Calculated properties

Compound & System & Theory & Remark & ⁶⁹Ga isotropic HFC constant [MHz] & ⁶⁹Ga principal hyperfine coupling (smallest in magnitude) [MHz] & Principal value of A(⁶⁹Ga) with the second-largest magnitude [MHz] & Largest-magnitude ⁶⁹Ga A-tensor principal component [MHz] \\
\hline
amorphous oxide with a metal composition of In:Ga:Zn = 1:1:2 & Ga atom (neighbours O at 1.84, 1.84, 1.88 and 2.11 Å; H at 1.90 Å; nearest metal Zn at 2.94 Å; 1.9 Å from the defect) at an O vacancy holding one H (charge 0; as H on metal; the missing O was bonded to 1 In, 1 Ga and 2 Zn; nearest metals In at 1.6 Å, Zn at 2.3 Å, Zn at 2.4 Å, Ga at 2.4 Å and Ga at 3.5 Å) & LAK on r2SCAN geometries & not checked against measurements; a learned potential made the glass; the isotropic part lacks core polarization; this form is never the stable one in HSE06 & 83.0 & 68.0 & 70.0 & 110 \\
amorphous gallium zinc oxide with an atomic Ga:Zn ratio of 1:2 & Ga atom (neighbours O at 1.81, 1.82, 1.89 and 1.94 Å; nearest metal Zn at 2.86 Å; 3.39 Å from the defect) at an O vacancy holding one H (charge 0; as H on metal; the missing O was bonded to 2 Ga and 1 Zn; nearest metals Zn at 1.6 Å, Ga at 2.0 Å, Ga at 2.6 Å, Ga at 3.2 Å and Zn at 3.2 Å) & HSE06 on r2SCAN geometries & not checked against measurements; a learned potential made the glass; it may ionize in a larger cell; this method's Ga and In couplings were 30 to 70% too small in two measured radicals; the isotropic part lacks core polarization; this form is never the stable one in HSE06 & 62.9 & 59.9 & 60.3 & 68.4 \\